GGA-PBEsol predicts that HfW2O8 in P213 has an elastic shear modulus of 32 GPa and a modulus of elasticity in tension of 87 GPa.

r²SCAN predicts that NiPt2Te2 in R-3m, No. 166 has a magnetic moment of 0.0 Bohr magnetons per atom.

r²SCAN gives CsCl-type YRh an elastic shear modulus of 35 GPa and a modulus of elasticity in tension of 96 GPa.

r²SCAN+U gives Ni4AlCrTi9O25 in P21, No. 4 an average volume per atom of 11 A^3/atom.

r²SCAN gives CsTa28Nb16Bi8 in Amm2 an average volume per atom of 21 A^3/atom.

RPBE predicts that a (0001)-oriented Tb2Tc3Ga surface in P63/mmc, No. 194 has a non-dissociative N2 adsorption energy with the RPBE functional of -0.88 eV.

r²SCAN+rVV10 predicts that a (101)-oriented GdCuHg10Se4S8 surface in P1, No. 1 has an E_surf of 0.4 J m-2.

r²SCAN+rVV10 gives ordered Ga0.5Al1.5Te3 in P1, No. 1 a ΔHf of -0.5 eV per atom.

HSE06+D3 predicts that NiPt17S36 in P-1, No. 2 has an average volume per atom of 18 A^3/atom.

r²SCAN predicts that CoAl6 in Cmcm has a magnetic moment of 0.0 Bohr magnetons per atom.

r²SCAN gives Mo3OS5 in Cm a magnetic moment of 0.0 Bohr magnetons per atom.

HSE predicts that ZnB2O4 in R-3, No. 148 has a calculated electronic band gap of 7.0 eV.

r²SCAN+rVV10 predicts that a (001)-oriented KBa4Sr3Bi3Te3 surface in P21/m, No. 11 has an E_surf of 0.5 J m-2.

r²SCAN gives a (010)-oriented Na15AuMo8O32 surface in C2/m, No. 12 an E_surf of 0.6 J m-2.

r²SCAN gives a (12-2)-oriented Li5Au6Al surface in P2/m, No. 10 an E_surf of 0.8 J m-2.

r²SCAN gives Tc9Al10Ge8 in I4mm an incompressibility of 188 GPa.

r²SCAN gives a (10-10)-oriented Ca7BeMn8Te8O48 surface in P3, No. 143 (remark: may be polar) an E_surf of 1.4 J m-2.

r²SCAN predicts that Y2ReO6 in P42/mnm, No. 136 has an elastic shear modulus of 67 GPa and a modulus of elasticity in tension of 177 GPa.

r²SCAN predicts that Ba2MoO5 in Pna21 has an average volume per atom of 15 A^3/atom.

r²SCAN predicts that GeWO4 in P21/c, No. 14 has a ΔHf of -1.9 eV per atom.

r²SCAN predicts that Fe5Sn3 in P63/mcm, No. 193 has a ρ_calc of 7.92 g/cm3, an energy relative to the most stable decomposition products of 294 meV/atom, an energy of cohesion of 3.83 eV per atom and a DOS at EF of 0.49 per eV per atom.

r²SCAN gives a (201)-oriented Pd3Cu surface in Cmmm, No. 65 an E_ads(F) from r2SCAN of 0.19 eV.

r²SCAN predicts that LiTiW3Si8N16 in P63/mmc, No. 194 has an incompressibility of 118 GPa.

r²SCAN+rVV10 gives ZrTi2C3 in P-3m1, No. 164 an incompressibility of 251 GPa.